Simulation summary

According to DFT (r2SCAN), tetragonal dizirconium carbide (P4_2/mnm) has an E_form of -0.7 eV atom⁻¹. At the DFT (r2SCAN) level, monoclinic CuAsTeSe (P2_1/m) shows an E_form of -0.1 eV atom⁻¹. At the r2SCAN+rVV10 level, lithium niobite (LiNbO2) shows an E_form of -2.7 eV atom⁻¹. At the r2SCAN+U level, orthorhombic Ni2FeF6 (Pbcn) shows an E_form of -2.4 eV atom⁻¹. According to rev-vdW-DF2, rhombohedral Ge2Te3 (R-3m) has an E_form of 0.0 eV atom⁻¹. According to DFT (r2SCAN), rhombohedral CoTaN2 (R-3m) has an E_form of -0.6 eV atom⁻¹. At the r2SCAN+rVV10 level, triclinic Cs6Cd6Te11 (P1) shows an E_form of -0.9 eV atom⁻¹. According to DFT (r2SCAN), orthorhombic Mg2GeSiN4 (Pmn2_1) has an E_form of -1.0 eV atom⁻¹. At the DFT (r2SCAN) level, monoclinic GeSeS (P2_1/c) shows an E_form of -0.3 eV atom⁻¹. At the DFT (r2SCAN) level, K8Ba4Y4Se11SI3Br (P21/m) shows an E_form of -2.0 eV atom⁻¹. At the r2SCAN+rVV10 level, tetragonal BaPt2As (I4_1/amd) shows an E_form of -0.8 eV atom⁻¹. According to optB86b-vdW, trigonal Rb3O (P-3m1) has an E_form of -0.7 eV atom⁻¹. According to DFT (r2SCAN), rhombohedral TlCd4O5 (R-3m) has an E_form of -1.1 eV atom⁻¹. At the DFT (r2SCAN) level, CaGa4As4 (P-3m1) shows an E_form of -0.6 eV atom⁻¹. At the DFT (r2SCAN) level, orthorhombic V3GeC (Cmcm) shows an E_form of -0.5 eV atom⁻¹. According to r2SCAN+rVV10, SrZr2N3 (P-3m1) has an E_form of -1.8 eV atom⁻¹. At the DFT (r2SCAN) level, cubic LiAuGa2 (Fm-3m) shows an E_form of -0.3 eV atom⁻¹. At the DFT (r2SCAN) level, orthorhombic ScPtBe (Cmcm) shows an E_form of -0.9 eV atom⁻¹. At the PBE0 level, Cs3TaO4 (P-43m) shows an E_form of -2.2 eV atom⁻¹. At the hybrid DFT (HSE06) level, triclinic NaMoO2 (P-1) shows an E_form of -1.8 eV atom⁻¹. According to DFT (r2SCAN), monoclinic metaboric acid (Cc) has an E_form of -2.0 eV atom⁻¹. When HBO2 (phase not stated) is measured, the formation enthalpy is -794.25 kJ/mol (298.15 K). According to DFT (r2SCAN), cubic Mn4Fe3Co8Ge (Pm-3m) has an E_form of -0.2 eV atom⁻¹. According to r2SCAN+U, orthorhombic neodymium cuprate (Cmce) has an E_form of -2.9 eV atom⁻¹. According to HSEsol, orthorhombic MgBe3Te4 (Pmn2_1) has an E_form of -0.6 eV atom⁻¹.